Q: What does DFT-r2SCAN give for Al_{Hg} in monoclinic Cs2HgS2 (P21/c) (substituted fraction x = 1/6)?
A: The net spin magnetic moment per cell is 1 Bohr magnetons and the maximum spin magnetic moment on a single atom is 0.095 Bohr magnetons.

Task: estimate the DFT-PBE result for a (110)-oriented orthorhombic Li3PS2Se2 surface (Fmm2) (8.7 Å thick).
Answer: ⟨d_NN⟩ 2.251 angstrom, separation of the film's two opposite outermost atomic planes 9.124 angstrom and closest atom–atom distance 1.996 angstrom

Task: estimate the SCAN result for a (0001)-oriented slab of thallium (Tl) (≈14 Å thick, Tl → Cd substitution at the outermost Tl sites).
Answer: electron work function 4.03 eV

Q: What does DFT-PBE give for a (001) slab of orthorhombic cadmium antimonide (CdSb) (Pbca) (8.7 Å thick)?
A: The γ_surf is 0.23 J/m^2.

Q: What does PBE+D3(BJ) give for Cl_{Se} in 2H-tungsten diselenide (P63/mmc) (substituted fraction x = 1/16) (remark: doubtful: the cell may not be fully relaxed)?
A: The lattice parameter c is 12.76 angstrom, the average bond length at the dopant site (3 nearest neighbors) is 2.497 angstrom and the change in average atomic volume is -1.153 %.

Q: What does DFT-PBEsol give for Ga3Sc2AlN6 (P31m)?
A: The bulk modulus K is 171 GPa.

Task: estimate the r2SCAN+D3(BJ) result for N_{S} (next to 3 Ti) in hexagonal TiMoS4 (P-6m2) (substituted fraction x = 1/16).
Answer: substitution energy 0.95 eV

Q: What does DFT-PBE give for a (100)-oriented monoclinic Ti5NbN6 surface (C2/m) (9.0 Å thick)?
A: The electron work function is 2.91 eV.

Q: What does DFT-PBEsol give for Cd_{In} in cubic indium bismuthide (InBi) (F-43m) (substituted fraction x = 1/16)?
A: The average DOS within approximately ±0.4 eV of the Fermi level is 0.152 states/eV per atom.

Q: What does DFT-PBE give for neutral V_{Ni} (6-fold site) in cubic ZrNi5 (F-43m) (in the zirconium-rich limit, using a cell of 24 atoms) (remark: doubtful)?
A: The defect formation enthalpy ΔH_f is 1.16 eV.

Q: What does DFT-r2SCAN give for a (110)-oriented eta-AuSn4 surface (Ccce) (5.7 Å thick) (remark: doubtful)?
A: The average DOS within approximately ±0.2 eV of the Fermi level is 0.390 states/eV per atom.

Q: What does DFT-PBEsol give for neutral Ta_{Ge} in trigonal tantalum digermanide (TaGe2) (P3212) (in the germanium-rich limit, using a cell of 27 atoms)?
A: The defect formation enthalpy ΔH_f is 2.43 eV.

Q: What does AM05 give for O_{N} (3-fold site) in hexagonal Sr6GaN5 (P63/mcm) (substituted fraction x = 1/10) (remark: doubtful: it includes the strain energy of another functional's geometry)?
A: The substitution energy is -2.55 eV.

Q: What does PBE+D3(BJ) give for neutral V_{S} (site 6 of 8) in trigonal TiMo2PtS8 (P3m1) (periodic cell with 36 atoms)?
A: The average outward displacement of the defect's nearest neighbors is 0.021 angstrom and the largest displacement of a host atom is 0.091 angstrom.

Task: estimate the DFT-PBEsol result for a (100)-oriented tetragonal AuCuIn4 surface (I422) (13.6 Å thick).
Answer: electron work function 4.13 eV

Task: estimate the DFT-r2SCAN result for beta-Ti3Au (Pm-3n).
Answer: average DOS within approximately ±0.4 eV of the Fermi level 0.994 states/eV per atom

Q: What does rev-vdW-DF2 give for a sheet of Sn3SiGeC3 (P3m1) (1 layer)?
A: The D(E_F) is 0.196 states/eV per atom.

Task: estimate the PET-OMat-S (machine-learned potential) result for orthorhombic Al3InPAs2Sb (Amm2).
Answer: transverse acoustic velocity v_T in polycrystalline form 2.302 km s⁻¹ and θ_D from the mean sound velocity 280.0 K

Q: What does DFT-r2SCAN give for a (11-20)-oriented trigonal TiWTaC3 surface (P3m1) (9.2 Å thick) (remark: doubtful: it includes the strain energy of another functional's geometry)?
A: The γ_surf is 3.15 J/m^2.

Q: What does DFT-PBEsol give for Pt substituting for Ir (site 1 of 2) in HfTiIr2Si4 (Pm) (1 in 8)?
A: The average DOS within approximately ±0.4 eV of the Fermi level is 0.492 states/eV per atom.

Q: What does PW91 give for N_{O} (next to 2 Nb and 1 Ta) in orthorhombic TaNbO5 (Pmn21) (substituted fraction x = 1/20)?
A: The net spin magnetic moment per cell is 1 Bohr magnetons and the maximum spin magnetic moment on a single atom is 0.599 Bohr magnetons.

Q: What does DFT (LDA) give for rhombohedral calcium magnesium metasilicate (CaMgSi2O6) (R-3) (remark: doubtful)?
A: The hole effective mass m_h* harmonically averaged over directions is 4.535 m₀.

Task: estimate the optB88-vdW result for the (11-20) surface of VMoN2 (P-6m2) (4.2 Å film).
Answer: average DOS within approximately ±0.2 eV of the Fermi level 0.611 states/eV per atom

Task: estimate the DFT-r2SCAN result for a (11-20) slab of trigonal lutetium fluoride (LuF3) (P-3m1) (7.7 Å thick).
Answer: γ_surf 0.58 J/m^2

Q: What does DFT-r2SCAN give for a (11-20)-oriented rhombohedral GeSb2Se4 surface (R-3m) (7.7 Å thick) (remark: doubtful: it includes the strain energy of another functional's geometry)?
A: The γ_surf is -0.38 J/m^2.

Q: What does DFT-PBE give for the (10-10) surface of Cs2ClBr (R-3m) (7.4 Å film)?
A: The ⟨d_NN⟩ is 3.405 angstrom, the separation of the film's two opposite outermost atomic planes is 7.070 angstrom and the closest atom–atom distance is 3.305 angstrom.

Q: What does PET-OMat-S (machine-learned potential) give for a neutral N vacancy in Hf3C2N (Immm) (30-atom cell, from the pure elements)?
A: The defect formation enthalpy ΔH_f is 3.59 eV.

Task: estimate the DFT-r2SCAN result for a neutral Mo-on-Ta antisite (next to 6 N) in TaMoCN (P-6m2) (32-atom cell).
Answer: average outward displacement of the defect's nearest neighbors -0.013 angstrom and largest displacement of a host atom 0.116 angstrom

Q: What does DFT-PBE give for a two-dimensional (2D) nanosheet of monoclinic SbVSe4 (P2/m) (number of layers: 2)?
A: The electron work function is 5.27 eV.

Q: What does DFT (LDA) give for tetragonal Sr2ZrRuO6 (P4/mmm) (remark: doubtful: it includes the strain energy of another functional's geometry)?
A: The ΔE_f is -2.93 eV/atom.

Task: estimate the DFT-r2SCAN result for rhombohedral PdCuSn2 (R3).
Answer: mass density 8.680 g/cm^3, ⟨d_NN⟩ 2.640 angstrom, a 7.136 angstrom, lattice parameter c 15.90 angstrom and mean nearest-neighbour (NN) distance of palladium for a coordination number of 8 2.718 angstrom

Q: What does DFT-PBE give for a (001)-oriented wolframite-type manganese molybdate surface (P2/c) (5.0 Å thick) (remark: not the ground state)?
A: The calculated energy gap is 1.47 eV.